DFT results

| Compound | Symmetry | System | Functional | Remark | Result |
|---|---|---|---|---|---|
| TiNbSb | I4mm | - | HSE06 | - | DOS near E_F (about ±0.2 eV) 0.399 states/eV per atom; Fermi velocity averaged over the Fermi surface 5.333 10⁵ m/s |
| Cu2SiTe4 | I-42m, #121 | neutral vacant Si site (Va_Si), 35-atom cell | PBEsol | - | DOS near E_F (about ±0.4 eV) 0.603 states/eV per atom |
| RhCo3 | Pm-3m | - | PBEsol | - | atomic volume 11.4 Å³ per atom |
| In3Se2S2 | Imma | - | PET-MAD-S 1.6 (machine-learned potential) | doubtful: the cell and its end members may not have kept one structure | mixing energy relative to In3S4 and In3Se4 in the Fd-3m structure 8.287 meV atom⁻¹ |
| Ta2RuPt intermetallic | C2/m, #12 | (001) facet, 14.5 Å film | r²SCAN | - | specific surface energy 2.37 J/m² |
| ZrRhAu intermetallic | I4mm, #107 | - | r²SCAN | - | atomic volume 17.6 Å³ per atom |
| Mg2Ga | R32 | neutral Mg vacancy (next to 6 Ga and 6 Mg), 24-atom cell | r²SCAN | - | average outward relaxation of the first-neighbor shell around the defect -0.015 Å; maximum change in position of a host atom 0.624 Å |
| ferrous niobate | C2/m, #12 | - | PBEsol+DMFT | - | largest persistent d-electron local moment in the paramagnet 3.863 μ_B; largest instantaneous d-shell magnetic moment 3.885 μ_B |